| crystal | space group | case | method | remark | surface energy [J/m2] |
|---|---|---|---|---|---|
| Pd4Si | Cmmm | (131) surface | r2SCAN | - | 1.51 |
| (321)-oriented tetragonal B5AsP4 surface | I-4, No. 82 | - | r²SCAN+rVV10 | may be polar | 2.41 |
| (100)-oriented cubic Mn3GeC surface | Pm-3m, No. 221 | - | r2SCAN | - | 1.30 |
| Ti3C2O2 | R-3m | (0001) surface | r²SCAN+rVV10 | - | 0.20 |
| (112)-oriented tetragonal IrPt8Zn2Al surface | P4/mmm, No. 123 | - | r2SCAN | - | 1.78 |
| (10-11)-oriented rhombohedral ScNi3 surface | R-3m, No. 166 | - | r2SCAN | - | 2.15 |
| Zn4AsS2Cl | I-4 | (102) surface | r2SCAN | - | 0.47 |
| (100)-oriented monoclinic Na8Ta9N18 surface | C2/m, No. 12 | - | r2SCAN | - | 0.91 |
| Ni3GaSb | P-6m2 | (10-10) surface, no spin | r2SCAN | - | 1.68 |
| (10-1)-oriented triclinic Rb11Hg(COS)(OCN)11 surface | P1, No. 1 | - | r2SCAN | - | 0.17 |
| (151)-oriented orthorhombic NbGaSi surface | Cmcm, No. 63 | - | r2SCAN | - | 1.76 |
| (10-12)-oriented trigonal Zr3Ta2C2N2 surface | P-3m1, No. 164 | - | r2SCAN | - | 2.35 |